* a-In-Ga-O (cation ratio In:Ga = 1:5), Ga atom (bonded to 4 O; 3.70 Å from the defect) at an O vacancy (charge 0; the missing O was bonded to 3 Ga; nearest metals Ga at 1.5 Å, Ga at 1.8 Å, Ga at 2.4 Å, Ga at 2.9 Å and In at 3.6 Å): r2SCAN meta-GGA (remark: such values missed their lab check; a learned potential made the glass) quadrupole coupling C_Q of ⁷¹Ga 13.4 MHz, field-gradient asymmetry η 0.17
* Ga2O3 with an amorphous structure, Ga atom (bonded to 5 O; 3.21 Å from the defect) at an O vacancy holding one H (charge +1; as H on metal; the missing O was bonded to 3 Ga; nearest metals Ga at 1.8 Å, Ga at 2.1 Å, Ga at 2.4 Å, Ga at 3.2 Å and Ga at 3.5 Å): r2SCAN meta-GGA (remark: such values missed their lab check; a learned potential made the glass) quadrupole coupling C_Q of ⁷¹Ga -15.2 MHz, field-gradient asymmetry η 0.89
* In-Ga-Zn oxide (amorphous, 1:4:1 metal atomic ratio), Ga atom (bonded to 4 O at 1.80 to 1.89 Å), defect-free, quenched sample 6: HSE06 on r2SCAN geometries (remark: such values missed their lab check; a learned potential made the glass; the sign means little, as η is near 1) quadrupole coupling C_Q of ⁷¹Ga -11.7 MHz
* a-Ga-Zn-O (cation ratio Ga:Zn = 5:1), Ga atom (bonded to 5 O; 3.84 Å from the defect) at an O vacancy holding one H (charge +1; as H on metal; the missing O was bonded to 2 Ga and 1 Zn; nearest metals Ga at 1.6 Å, Zn at 2.3 Å, Ga at 2.8 Å, Ga at 2.8 Å and Ga at 3.2 Å): LAK on r2SCAN geometries (remark: such values missed their lab check; a learned potential made the glass) quadrupole coupling C_Q of ⁷¹Ga -11.2 MHz
* a-Ga-Zn-O (cation ratio Ga:Zn = 2:1), Ga atom (bonded to 4 O; 3.51 Å from the defect) at interstitial H (charge -1; as a hydroxyl; nearest metals Zn at 2.3 Å, Ga at 2.5 Å, Ga at 3.1 Å, Zn at 3.4 Å and Ga at 3.4 Å): HSE06 on r2SCAN geometries (remark: such values missed their lab check; a learned potential made the glass; metals trap two of the electrons) quadrupole coupling C_Q of ⁷¹Ga 17.1 MHz
* In-Ga-Zn oxide (amorphous, 2:3:1 metal atomic ratio), Ga atom (bonded to 5 O; 3.78 Å from the defect) at an O vacancy with one H 3.0 Å away (charge -1; as H on metal; the missing O was bonded to 2 Ga and 1 Zn; the metals nearest to the vacant site are Zn at 1.8 Å, In at 2.0 Å, In at 2.5 Å, Ga at 3.3 Å and Ga at 3.5 Å): LAK on r2SCAN geometries (remark: such values missed their lab check; a learned potential made the glass; metals trap two of the electrons, and in HSE06 such forms are almost never as stable as charge +1; includes a lasting rearrangement of the glass) quadrupole coupling C_Q of ⁷¹Ga -15.5 MHz
* amorphous In-Ga oxide (In:Ga = 1:2), Ga atom (with a share of the trapped electrons; neighbours O at 1.82, 1.96 and 2.01 Å; nearest metal In at 2.64 Å; 1.63 Å from the defect) at an O vacancy (charge 0; the missing O was bonded to 2 In and 1 Ga; nearest metals Ga at 1.6 Å, In at 1.7 Å, In at 2.7 Å, In at 2.9 Å and Ga at 3.4 Å): LAK on r2SCAN geometries (remark: such values missed their lab check; a learned potential made the glass) quadrupole coupling C_Q of ⁷¹Ga -30.7 MHz, field-gradient asymmetry η 0.63
* a-Ga-Zn-O (cation ratio Ga:Zn = 1:1), Ga atom (bonded to 5 O; 2.27 Å from the defect) at interstitial H (charge +1; as a hydroxyl; nearest metals Zn at 2.2 Å, Ga at 2.3 Å, Zn at 2.4 Å, Zn at 2.6 Å and Ga at 2.6 Å): LAK on r2SCAN geometries (remark: such values missed their lab check; a learned potential made the glass) quadrupole coupling C_Q of ⁷¹Ga -10.4 MHz